Computed values

PBEsol on rescaled r2SCAN geometries gives the Ru-F pair (Ru on Al's site and F off-centre on a vacant Al site) in Al (Fm-3m) (108-site supercell) (remark: not checked against measurements; may include binding to the vacancy beside F; may not be converged with the k-mesh; only an order of magnitude, with no vibrational entropy) a log₁₀ K_eq for the pairing reaction X + Y ⇌ XY at 100 °C (dilute limit, concentrations normalized per host atom) of 2.3 and a log₁₀ K_eq for the pairing reaction X + Y ⇌ XY at 400 °C (dilute limit, concentrations normalized per host atom) of 1.7.
r²SCAN gives an O atom (bonded to 2 In and 1 Zn; to 2 In, 1 Ga and 1 Zn without the defect; 3.51 Å from the defect) at interstitial H (charge +1; as a hydroxyl; nearest metals Ga at 2.5 Å, In at 2.6 Å, In at 2.7 Å, In at 2.8 Å and In at 2.8 Å) in non-crystalline In–Ga–Zn oxide with [In]:[Ga]:[Zn] = 3:2:1 (remark: not checked against measurements; a learned potential made the glass; without the cell's charged background, about 0.2 eV higher per unit of positive charge; with the core hole its sign may differ) an initial-state O 1s binding energy relative to the average for oxygen in the defect-free film of -0.66 eV and an initial-state oxygen 1s core-electron binding energy minus that of the same atom without the defect of -0.42 eV.
r²SCAN gives interstitial O at the 90° Shockley partial in C (Fd-3m) (Burgers vector 1/6⟨112⟩, line along ⟨110⟩, glide plane (111), core structure: glide set, with the double-period reconstruction, one defect per 10.1 Å of line) (remark: this method missed its lab check in Si) a binding energy to the dislocation in charge state 0 (positive = attractive) of 5.88 eV.
DD-r2SCAN predicts that Ca_Al-V_N in wurtzite AlN (P63mc, no. 186) (in its lowest form at each charge) (remark: not checked against measurements) has a lowest principal value of the elastic dipole tensor for q = +2, E_F = E_VBM (positive = expansive) of 13.7 eV, a middle of the three eigenvalues of the elastic dipole P, charge state q = +2, Fermi level pinned at the VBM, P > 0 for expansion of 14.0 eV and a largest principal value of the elastic dipole tensor in charge state +2 with the Fermi level at the VBM (positive for lattice expansion) of 24.1 eV.
rev-vdW-DF2 gives an ordered monolayer of the carboxylic acid C11H5F17O2 (R-COOH → RCOO* + H*, R = 1H,1H,2H,2H-perfluorodecyl, H* on a surface anion) on bare GaN(10-10) (2.03 molecules per nm², 1 per cell) (remark: this kind of calculation missed its lab check; such tilts were far too large) a chain tilt angle from the surface normal of 62 °.
GGA-PBEsol predicts that the solute W on the (111) surface of Ir (Fm-3m) (unreconstructed, with the B step (close-packed, with a triangular microfacet), on the vicinal (332) surface with terraces 12.5 Å wide, one W per 8.1 Å of step, with W as an adatom on the terrace, in an hcp hollow) has a μ(W) of 0.0 Bohr magnetons.
HSE06 predicts that Ga_In-O_i in bixbyite In2O3 (in its lowest form at each charge) (remark: the supercell may bias an open shell's anisotropy; not checked against measurements) has a thermodynamic transition level ε(+2/+1) relative to the valence band maximum at a hydrostatic volumetric strain of -1.5% of 0.615 eV, a thermodynamic transition level ε(+2/+1) relative to the valence band maximum at a hydrostatic volumetric strain of +1.5% of 0.782 eV, an E_v-referenced +2/+1 charge-state transition energy at -2% biaxial strain in the (001) plane, most favourable orientation of 0.744 eV, an E_v-referenced +2/+1 charge-state transition energy at +2% biaxial strain in the (001) plane, most favourable orientation of 0.873 eV, a CTL (+2/+1) from the valence band edge at -1% strain, [110] uniaxial loading, most favourable orientation of 0.700 eV and a CTL (+2/+1) from the valence band edge at +1% strain, [110] uniaxial loading, most favourable orientation of 0.706 eV.
ωB97M-V/SMD//B3LYP-D4 with 12 explicit outer waters and a learned potential's vibrations gives the aqueous conversion of [Ge(C6H4NO2)(OH)3(H2O)] (octahedral, singlet, ligand bound by 1 carboxyl O and 1 ring N) to [Ge(C6H4NO2)(OH)3] (trigonal bipyramidal, singlet, ligand bound by 1 carboxyl O and 1 ring N) (balanced by liquid water; ligand, in any protonation state: picolinate) (remark: not checked against measurements; unsure by about 10 kJ/mol) a standard ΔG at 25 °C of 13.0 kJ mol⁻¹.
rev-vdW-DF2//r2SCAN+rVV10 predicts that the etch step *ZrF2 + *O + HF(g) + H2O(g) → *ZrF2-F + *O-H + H2O(g) (HF splitting its H-F bond over ZrF2 and O, with H2O as the proton's relay) on fluorinated monoclinic ZrO2(001), with 7.5 bridging F per nm² (1.07 nm² cell) (remark: not checked against measurements; no saddle was found; the barrier from the intact adsorbed state is unknown) has an overall barrier height (greatest energy of any state above any preceding one, desorption steps included) of 0.62 eV.
r²SCAN predicts that O interstitial (O_i) near the interface, m-HfO2(001) on a-SiO2 (5.5 Å into the amorphous SiO2 from interface 1, bonded to 1 O at charge +2, bonded to 2 Si at charge -2) (remark: one site in one model; includes a wider rearrangement of the stack; the defect moves or rebonds away from this site; not converged with the cell's size; its depth differs with its charge; the same calculation in HSE06 missed its lab check) has a (+2/-2) charge transition level above the VBM of monoclinic HfO2 of 1.24 eV.
HISS + one-dimensional multiphonon theory with HSE06 coupling predicts that Be_Si-Cl_C in 4H-SiC (on the hexagonal site of C and the quasi-cubic site of Si, net spin 0 μB at charge +1 and 1 μB at charge 0, in a metastable form at charge +1) (remark: the carrier moves to other atoms on the way, and a lower barrier may exist; near or past the s-wave limit, so it only shows fast capture; such values missed their lab check badly, and real capture can be far faster) has a direct multiphonon electron capture cross-section at 300 K, charge state +1 of 9.6e-14 cm².
HSE06 ΔSCF on r2SCAN+rVV10 geometries gives a C atom (bonded to 2 H, C and Zn; one of 2 alike) of intact adsorbed ZnEt2 on β-Si3N4(10-10) with 4.5 NH2 and 4.5 NH per nm² (coverage 0.76 per nm²) (remark: its lab check passed, but had no case like this) a C 1s binding energy (referenced to the vacuum level of the adsorbate-free surface, calibrated to one measured line) of 287.64 eV.
HSE06 ΔSCF on r2SCAN+rVV10 geometries predicts that a W atom (in Cl3HSW; bonded to 3 Cl and S, and to O of the surface) of the adsorbed product of the step O-WCl4* + H2S → O-WCl3(SH)* + HCl (earlier: WCl5 binds at O-H and loses Cl as HCl) on OH-terminated α-cristobalite SiO2(101) bearing 4.9 single Si–OH groups per square nanometer (coverage 0.61 per nm²) (remark: not checked against measurements; the product may have lower forms; about the mean of a spin-split line; less sure for a transition metal in a compound) has a W 4f7/2 BE shift from W with 6 bonded F neighbors in WF6 vapor of -5.01 eV.
r2SCAN+rVV10 predicts that P21/c Hf0.75Zr0.25O2 with 6.25% of the cations replaced by Ca, charge-balanced by O vacancies at 3.12% site concentration (stress-free, one quasi-random Hf23Zr7Ca2O62 cell) has a mean strain-clamped static permittivity, electronic plus ionic of 17.4, a minimum principal static dielectric constant (clamped, constant strain) of 14.6, a middle principal static relative permittivity at fixed strain of 18.3 and a largest principal static relative permittivity ε^S of 19.3.
ωB97X-D3(BJ) predicts that the gas-phase ligand exchange WH2Cp2 + AlI3 → WHCp2I + AlHI2 has an entropy of the singlet transition state relative to the separated reactants at 298 K and 1 bar of -188.0 J/(mol K) and a ZPE contribution to ΔH‡ relative to the separated reactants on the singlet surface of 1.1 kJ mol⁻¹.
r²SCAN gives the point defect Bi_In in zincblende InP (F-43m, no. 216) (net spin 1 μB at charge +1 and 0 μB at charge 0) (remark: such energies were too low in their lab check) a photon energy of vertical emission on electron capture at charge +1, if radiative of 0.38 eV, a vertical absorption energy for exciting an electron from the defect at charge 0 to the conduction band of 0.66 eV, a vertical optical emission energy, defect to valence band, charge 0 before capture of 0.37 eV and a vertical photoionization energy for hole emission from charge state +1 of 0.65 eV.